Within r2SCAN meta-GGA, MnFePd₂ (space group P4/mmm, #123) is found to have a volume of 14.2 Å³ per atom.

Within r2SCAN meta-GGA, Cr₂Cu₅Ga₃ (space group R3m, #160) is found to have a density of 7.77 g/cm³, an energy above competing phases of 97 meV/atom, a cohesive energy of 3.51 eV/atom and a states at Fermi level of 0.28 per eV per atom.

Within r2SCAN meta-GGA, La₉Cr₂Ti₄N₁₈ (space group C2/m, #12) is found to have a shear modulus of 73 GPa and a Young's modulus of 189 GPa.

Within r2SCAN+rVV10, Mn3RuSb4 (space group P-3m1) is found to have a largest atomic moment of 3.89 μB, a magnetisation of 0.00 T, a size of the spin polarisation at Fermi level of 0.00 % and a lead of parallel spins over the best other order of -11.1 meV per magnetic atom.